Simulation summary

An In atom (neighbours O at 2.05, 2.12, 2.14, 2.28 and 2.36 Å; H at 1.99 Å; nearest metal Zn at 2.94 Å; 1.99 Å from the defect) at an O vacancy holding one H (charge 0; as H on metal; the missing O was bonded to 3 In and 1 Zn; nearest metals Zn at 1.8 Å, In at 2.2 Å, In at 2.4 Å, In at 2.4 Å and Ga at 3.7 Å) in a-InGaZnO4 was studied in r2SCAN meta-GGA (remark: a learned potential made the glass; it may ionize in a larger cell; this form is never the stable one in HSE06), where its s contribution to the local spin moment in the PAW sphere equals 0.019 electrons, its p spin population ρp inside the atom's PAW sphere equals 0.018 electrons and its on-site d spin population (PAW sphere) equals 0.005 electrons.
Within LAK on r2SCAN geometries, an In atom (neighbours O at 2.04, 2.09, 2.13, 2.14 and 2.18 Å; nearest metal Ga at 2.94 Å; 4.82 Å from the defect) at an O vacancy holding one H (charge 0; as H on metal; the missing O was bonded to 2 In and 1 Ga; nearest metals Ga at 2.0 Å, In at 2.0 Å, In at 2.1 Å, In at 3.7 Å and Ga at 3.7 Å) in amorphous In-Ga-O with In:Ga = 1:1 (remark: a learned potential made the glass; it may ionize in a larger cell; this form is never the stable one in HSE06) is found to have a s contribution to the local spin moment in the PAW sphere of 0.003 electrons, a p spin population ρp inside the atom's PAW sphere of 0.001 electrons and an on-site d spin population (PAW sphere) of 0.000 electrons.
Within r2SCAN meta-GGA, an In atom (neighbours O at 2.11, 2.13, 2.16 and 2.22 Å; nearest metal In at 3.13 Å; 1.75 Å from the defect) with the most spin in its sphere at an O vacancy (charge +1; the missing O was bonded to 2 In and 1 Ga; nearest metals In at 1.8 Å, In at 2.2 Å, Ga at 2.8 Å, In at 3.2 Å and In at 3.5 Å) in amorphous oxide with a metal composition of In:Ga:Zn = 10:1:1 (remark: a learned potential made the glass; it may ionize in a larger cell; this form is never the stable one in HSE06) is found to have a s contribution to the local spin moment in the PAW sphere of 0.139 electrons, a p spin population ρp inside the atom's PAW sphere of 0.088 electrons and an on-site d spin population (PAW sphere) of 0.003 electrons.
Within LAK on r2SCAN geometries, an H atom (neighbours In at 2.02 Å (which has 5 O), Zn at 2.02 Å (3 O), In at 2.09 Å (4 O); nearest O at 2.43 and 2.54 Å) at an O vacancy with one H 2.0 Å away (charge 0; as H on metal; the missing O was bonded to 2 In and 2 Zn; the metals nearest to the vacant site are In at 2.1 Å, In at 2.2 Å, Zn at 2.2 Å, Zn at 2.4 Å and Zn at 3.4 Å) in amorphous oxide with a metal composition of In:Ga:Zn = 2:1:1 (remark: a learned potential made the glass; it may ionize in a larger cell; this form is never the stable one in HSE06) is found to have a s contribution to the local spin moment in the PAW sphere of 0.015 electrons.
Within HSE06 on r2SCAN geometries, a Zn atom (neighbours O at 1.85, 1.92 and 1.96 Å; nearest metal Zn at 2.73 Å; 2.33 Å from the defect) at an O vacancy holding one H (charge 0; as H on metal; the missing O was bonded to 1 In and 3 Zn; nearest metals Zn at 1.8 Å, Zn at 2.3 Å, Zn at 2.3 Å, In at 3.1 Å and Zn at 3.6 Å) in amorphous oxide with a metal composition of In:Ga:Zn = 2:1:2 (remark: a learned potential made the glass; this form is never the stable one in HSE06) is found to have a s contribution to the local spin moment in the PAW sphere of 0.009 electrons, a p spin population ρp inside the atom's PAW sphere of 0.018 electrons and an on-site d spin population (PAW sphere) of 0.012 electrons.
Within LAK on r2SCAN geometries, a Zn atom (neighbours O at 1.89, 1.93, 2.10 and 2.12 Å; nearest metal Zn at 2.89 Å; 2.23 Å from the defect) at an O vacancy holding one H (charge 0; as H on metal; the missing O was bonded to 1 In and 2 Zn; nearest metals Zn at 1.9 Å, In at 2.2 Å, Zn at 2.2 Å, In at 2.8 Å and Zn at 3.1 Å) in amorphous oxide with a metal composition of In:Ga:Zn = 2:1:3 (remark: a learned potential made the glass; it may ionize in a larger cell; this form is never the stable one in HSE06) is found to have a s contribution to the local spin moment in the PAW sphere of 0.002 electrons, a p spin population ρp inside the atom's PAW sphere of 0.017 electrons and an on-site d spin population (PAW sphere) of 0.021 electrons.
A Zn atom (neighbours O at 1.95, 1.96 and 1.97 Å; nearest metal Ga at 2.68 Å; 4.86 Å from the defect) at an O vacancy holding one H (charge 0; as H on metal; the missing O was bonded to 1 Ga and 2 Zn; nearest metals Zn at 1.8 Å, Zn at 2.1 Å, Zn at 2.7 Å, Ga at 2.7 Å and Zn at 2.8 Å) in amorphous Ga-Zn-O with Ga:Zn = 1:5 was studied in LAK on r2SCAN geometries (remark: a learned potential made the glass; this form is never the stable one in HSE06), where its s contribution to the local spin moment in the PAW sphere equals 0.060 electrons, its p spin population ρp inside the atom's PAW sphere equals 0.056 electrons and its on-site d spin population (PAW sphere) equals 0.002 electrons.
Within r2SCAN meta-GGA, an O atom (neighbours Ga at 1.84 Å (which has 3 O), Zn at 1.94 Å (4 O), In at 2.08 Å (5 O); 2.92 Å from the defect) at an O vacancy holding one H (charge 0; as H on metal; the missing O was bonded to 2 Ga and 1 Zn; nearest metals Ga at 1.7 Å, Zn at 2.0 Å, Ga at 2.3 Å, Zn at 3.2 Å and Ga at 3.3 Å) in amorphous In-Ga-Zn oxide (In:Ga:Zn = 1:3:6) (remark: a learned potential made the glass; this form is never the stable one in HSE06) is found to have a s contribution to the local spin moment in the PAW sphere of 0.004 electrons and a p spin population ρp inside the atom's PAW sphere of 0.088 electrons.
Within LAK on r2SCAN geometries, an In atom (neighbours O at 2.05, 2.07, 2.07 and 2.14 Å; nearest metal Zn at 3.00 Å; 3.61 Å from the defect) at an O vacancy holding one H (charge 0; as H on metal; the missing O was bonded to 1 In and 2 Ga; nearest metals Ga at 1.8 Å, Ga at 2.3 Å, Ga at 3.1 Å, In at 3.4 Å and Ga at 3.5 Å) in amorphous oxide with a metal composition of In:Ga:Zn = 1:2:1 (remark: a learned potential made the glass; this form is never the stable one in HSE06) is found to have a s contribution to the local spin moment in the PAW sphere of 0.001 electrons, a p spin population ρp inside the atom's PAW sphere of 0.000 electrons and an on-site d spin population (PAW sphere) of 0.000 electrons.
A Ga atom (neighbours O at 1.84, 1.85, 1.88 and 1.89 Å; nearest metal In at 3.18 Å; 4.6 Å from the defect) at an O vacancy with one H 2.1 Å away (charge 0; as H on metal; the missing O was bonded to 3 Ga; the metals nearest to the vacant site are Ga at 1.7 Å, Ga at 2.2 Å, Ga at 2.4 Å, Ga at 3.2 Å and Ga at 3.4 Å) in amorphous In-Ga-O with In:Ga = 1:5 was studied in r2SCAN meta-GGA (remark: a learned potential made the glass; this form is never the stable one in HSE06), where its s contribution to the local spin moment in the PAW sphere equals 0.003 electrons, its p spin population ρp inside the atom's PAW sphere equals 0.002 electrons and its on-site d spin population (PAW sphere) equals 0.001 electrons.
Within HSE06 on r2SCAN geometries, an In atom (neighbours O at 2.07, 2.09, 2.14, 2.15 and 2.46 Å; nearest metal In at 3.27 Å; 4.1 Å from the defect) at an O vacancy with one H 3.0 Å away (charge 0; as H on metal; the missing O was bonded to 2 Ga and 1 Zn; the metals nearest to the vacant site are Zn at 2.1 Å, In at 2.1 Å, In at 2.5 Å, Ga at 3.2 Å and Ga at 3.6 Å) in amorphous oxide with a metal composition of In:Ga:Zn = 2:3:1 (remark: a learned potential made the glass; this form is never the stable one in HSE06) is found to have a s contribution to the local spin moment in the PAW sphere of 0.003 electrons, a p spin population ρp inside the atom's PAW sphere of 0.000 electrons and an on-site d spin population (PAW sphere) of 0.000 electrons.
A Ga atom (neighbours O at 1.81, 1.84 and 1.86 Å; nearest metal Ga at 2.84 Å; 1.74 Å from the defect) with the most spin in its sphere at an O vacancy with one H 2.3 Å away (charge 0; as H on metal; the missing O was bonded to 3 Ga; the metals nearest to the vacant site are Ga at 1.6 Å, Ga at 1.7 Å, Ga at 1.9 Å, Zn at 3.2 Å and Ga at 3.3 Å) in amorphous Ga-Zn-O with Ga:Zn = 5:1 was studied in HSE06 on r2SCAN geometries (remark: a learned potential made the glass; this form is never the stable one in HSE06), where its s contribution to the local spin moment in the PAW sphere equals 0.087 electrons, its p spin population ρp inside the atom's PAW sphere equals 0.098 electrons and its on-site d spin population (PAW sphere) equals 0.012 electrons.